Simulation summary

According to r2SCAN+rVV10, the reaction C3H9OSi* + H* → C3H10OSi at a full inhibitor layer of (dimethylamino)trimethylsilane (bound by SiMe3(NMe2) + H* → SiC3H9* + C2H7N; 2.8 per nm²) on a-SiO2 slab with 4.1 surface OH per nm² (1.45 nm² cell) (remark: this method missed its lab check on layers' densities and losses; a lower path may exist; an unconfirmed saddle; one patch of a glass that a learned potential made; the slab has a lower form) has a barrier height of 1.49 eV.

At the RPBE//r2SCAN+rVV10 level, the etch step (*Si)(*SiF)SiF2 + HF(g) → (*SiF)SiF3 + *SiH (HF breaking the Si-Si back bond; once the site has reacted with 1 F2) on (110)-oriented silicon in which every top surface atom carries one F atom (1.25 nm² cell) (remark: r2SCAN+rVV10 missed its lab check on barriers) shows an energy barrier from the adsorbed reactants to the transition state of 1.40 eV, a saddle-point energy relative to the separated-reactant asymptote of 1.43 eV and a reverse barrier of 3.38 eV.